Calculated properties

CdI2-type RhTe2, r2SCAN-relaxed structure by DFT (r2SCAN) (remark: without dispersion, so weakly bound layers or chains may lie too far apart) => average Fermi velocity 6.97 ×10⁵ m/s
Cu2GaSr [R-3m], r2SCAN-relaxed structure by hybrid DFT (HSE06) => average Fermi velocity 9.57 ×10⁵ m/s